Formula; Symmetry; Case; Functional; Remark; Formation energy [eV atom⁻¹]
PbGa2Te4; I-4m2; -; SevenNet-0 (machine-learned potential); -; -0.15
ordered AlSe0.5S0.5; No. 156; -; PBE+D3(BJ); -; -0.78
ordered AlAs0.25P0.25Sb0.5; No. 42; -; PW91; doubtful: it includes the strain energy of another functional's geometry; -0.38
tetragonal bismuth titanate; -; initial space group Fmmm, No. 69; SevenNet-l3i5 (machine-learned potential); -; -2.06
lanthanum manganese aluminum oxide La2MnAlO6; No. 148; -; PBE; -; -2.94
AlBNAs; P-6m2; -; LDA; -; -0.32
Ta2NbN3; P-6; -; WC; doubtful: it includes the strain energy of another functional's geometry; -1.34
mercury antimonide Hg3Sb2; No. 224; -; PET-MAD-S 1.6 (machine-learned potential); -; 0.30